hafnium(IV) oxide (HfO₂) (Pca2₁), C replacing O paired with C replacing O, charge -1, spin 1/2, on the O site with 4 Hf at a mean 2.18 Å and the O site with 4 Hf at a mean 2.18 Å, about C1 symmetry, nucleus: Hf with 5 O at 2.07 to 2.22 Å and 2 C at 2.14 to 2.18 Å, 2.18 Å from the atom with the most spin; PBEsol on HSE06 geometries (remark: the electron may be partly the host's own); spin density integrated over the atom's Voronoi cell -0.003 electrons